First-principles data

According to r2SCAN meta-GGA, tetragonal Cs₂MgBr₄ (space group I4/mmm) has a hole eff. mass (directional harmonic avg.) of 1.631 m0, a shear modulus (VRH average) of 7.35 GPa, an E_Hill of 19.32 GPa, a C11 of 32.39 GPa, a C12 of 9.45 GPa and a C13 of 9.82 GPa.